Crystal  Symmetry  Functional  Result
barium zinc germanide BaZn2Ge2  P4/nmm, #129  r²SCAN  permittivity at 633 nm (ε1) 11; permittivity at 633 nm (ε2) 18
cesium gold oxide Cs7Au5O2  Immm, #71  r²SCAN shifted to the HSE06 gap  refractive index at 589 nm (along a) 2.21; refractive index at 589 nm (along b) 2.22; refractive index at 589 nm (along c) 2.35